DFT results

Formula, Symmetry, Case, Functional, Remark, Calculated band gap [eV], observed
SnCdS2, P3m1, -, rSCAN, -, 1.21, -
NaCl-type cadmium(II) sulfide, -, uniaxial [110] strain of -0.5%, PBEsol+D3(BJ)+SOC, doubtful: the gap is so narrow that the bands may be crossed or inverted, 0.08, "unstrained CdS (hexagonal, P63mc): band gap 2.42 eV"
BaSrCaAs2, Cmc21, -, DFT (PBEsol), -, 0.98, -
Au3Cu, Pmm2, -, hybrid DFT (HSE06), -, 0.00, "Au3Cu (ordered L1_2, Pm-3m): band gap 0 eV (metallic, no gap)"
TbAgTe₂, P4̄2₁m, at 1.5 GPa, hybrid DFT (HSE06), -, 1.55, -
Ti₄S₅O, C2, -, hybrid DFT (HSE06), -, 0.00, -
BaMgAg2Al, I-4m2, -, hybrid DFT (HSE06), -, 0.00, -
phase III nitrate of potash, -, -, HSE12s, -, 5.64, -
LuSeO3F, P21/m, -, LC-ωPBE, -, 11.12, -
CsNaOsO₄, I4̄, -, HISS+SOC, -, 3.20, -
KIrSe₂, R3m, -, DFT (PBEsol), -, 0.85, -
AgAu₂O₂, C2/m, -, DFT (PBEsol), -, 0.00, -